First-principles data

When an O atom (bonded to 2 In and 1 Zn; 3.99 Å from the defect) at interstitial H (charge +1; as a hydroxyl; nearest metals Ga at 2.3 Å, Zn at 2.6 Å, Zn at 2.8 Å, Ga at 3.3 Å and In at 3.5 Å) in a-InGaZnO4 at a low density of 5.24 g/cm³ is calculated with HSE06 on r2SCAN geometries (remark: such values missed their lab check; a learned potential made the glass), the ¹⁷O quadrupole coupling constant (C_Q) is 5.28 MHz.